Simulation summary

[r²SCAN] Zr4MnRu3 [P4/mmm]: d_NN(Zr–Ru) = 2.81 Å, d_NN(Zr–Mn) = 2.89 Å
[r²SCAN] AgSi23 [Pm-3n]: shortest Si–Si bond length = 2.36 Å, d_NN(Ag–Si) = 3.23 Å
[r2SCAN+rVV10] K3In2P3 [Cmcm]: d_NN(In–P) = 2.54 Å, d_NN(K–P) = 3.20 Å
[r²SCAN] Sc12In3Al [P4/mmm]: d_NN(Sc–Al) = 3.14 Å, shortest Sc–Sc bond length = 3.14 Å, d_NN(Sc–In) = 3.19 Å
[r²SCAN] Ca7Sn3N2 [Cmmm]: d_NN(Ca–N) = 2.27 Å, shortest Sn–Sn bond length = 3.13 Å, d_NN(Ca–Sn) = 3.33 Å
[r²SCAN] BaFeAgP [P4/nmm]: d_NN(Fe–P) = 2.32 Å, shortest Ag–Ag bond length = 2.77 Å, d_NN(Ba–P) = 3.27 Å
[r²SCAN] RbSbO(OH)4 [P-1]: d_NN(O–H) = 0.97 Å, d_NN(Sb–O) = 1.97 Å, d_NN(Rb–O) = 2.94 Å
[r²SCAN] Ni3Rh3Zn [R-3]: shortest Ni–Ni bond length = 2.51 Å, d_NN(Ni–Rh) = 2.55 Å, d_NN(Ni–Zn) = 2.55 Å
[r²SCAN] Hf5Co2Te2 [Cmcm]: d_NN(Hf–Co) = 2.51 Å, d_NN(Hf–Te) = 2.93 Å
[r²SCAN] Y4Ga2O [P21/m]: d_NN(Y–O) = 2.19 Å, d_NN(Y–Ga) = 2.96 Å
[r²SCAN] La3Ni4 [Immm]: shortest Ni–Ni bond length = 2.36 Å, d_NN(La–Ni) = 2.86 Å
[r2SCAN+rVV10] C13H13CuKN2O3S [P-1]: d_NN(C–H) = 1.08 Å, d_NN(C–N) = 1.18 Å, d_NN(C–O) = 1.24 Å, shortest C–C bond length = 1.38 Å, d_NN(C–S) = 1.61 Å, d_NN(Cu–O) = 1.91 Å
[r2SCAN+rVV10] RaSe2F10 [C2/c]: d_NN(Se–F) = 1.77 Å, d_NN(Ra–F) = 2.78 Å
[r2SCAN+rVV10] C16H12CoO6 [P21/c]: d_NN(H–C) = 1.08 Å, d_NN(C–O) = 1.26 Å, shortest C–C bond length = 1.39 Å, d_NN(Co–O) = 2.01 Å
[r²SCAN] Th2CoNiSi4 [Amm2]: d_NN(Co–Si) = 2.28 Å, d_NN(Ni–Si) = 2.31 Å, d_NN(Th–Si) = 3.08 Å
[r²SCAN] Zr2TiRh4As4 [Pm]: d_NN(Rh–As) = 2.42 Å, d_NN(Ti–As) = 2.56 Å, d_NN(Zr–As) = 2.83 Å, d_NN(Zr–Rh) = 2.84 Å
[r²SCAN] Pd6ZnSb2 [P-62m]: d_NN(Pd–Zn) = 2.54 Å, d_NN(Pd–Sb) = 2.62 Å
[r²SCAN] MgPd3P [P21/c]: d_NN(Pd–P) = 2.31 Å, d_NN(Mg–Pd) = 2.67 Å
[r²SCAN] Fe2Ni6Ge [C2/m]: d_NN(Fe–Ni) = 2.38 Å, d_NN(Ni–Ge) = 2.45 Å
[r²SCAN] Nb2Rh3In [P4/mmm]: d_NN(Nb–Rh) = 2.75 Å, d_NN(Rh–In) = 2.81 Å
[r2SCAN+rVV10] C11H19ClN2Pd [P-1]: d_NN(N–H) = 1.02 Å, d_NN(H–C) = 1.08 Å, d_NN(N–C) = 1.34 Å, d_NN(Pd–C) = 2.01 Å, d_NN(Pd–Cl) = 2.33 Å
[r²SCAN] Y2Ag3 [Fdd2]: shortest Ag–Ag bond length = 2.78 Å, d_NN(Y–Ag) = 3.01 Å
[r²SCAN] InTa3S6 [P63/mcm]: d_NN(Ta–S) = 2.47 Å, d_NN(In–S) = 3.09 Å
[r2SCAN+rVV10] BaZnSe2 [Pmc21]: d_NN(Zn–Se) = 2.30 Å, d_NN(Ba–Se) = 3.21 Å